Calculated properties

Compound	Case	Functional	Remark	Specific resistance added to the clean boundary's [fΩ m²]	Specific resistance [fΩ m²]	Mean electron reflection probability [%]	Landauer conductance per area [×10¹⁵ S/m²]
H at the (11-23)[1-100] symmetric tilt boundary in hexagonal close-packed Ru	interstitial impurity, 1.21 impurity atoms per nm²	LAK + Landauer transport	the same calculation in r2SCAN missed its lab check on pure metals' clean boundaries; may not be converged	-0.006	0.651	53.3	0.8177
N at the Σ5 (210)[001] symmetric tilt boundary in body-centred cubic Mo	interstitial impurity, 1.13 impurity atoms per nm²	LAK + Landauer transport	the same calculation in r2SCAN missed its lab check on pure metals' clean boundaries; may not be converged	0.071	1.06	55.3	0.5210
Mn at the Σ5 [001] symmetric tilt grain boundary with (210) boundary plane in fcc Cu	substitutional at Cu site, 3.5 solute atoms/nm²	PBEsol + Landauer transport	the same calculation in r2SCAN missed its lab check on pure metals' clean boundaries; what a magnetic solute adds depends strongly on the functional; may not be converged	0.136	0.276	24.2	0.8783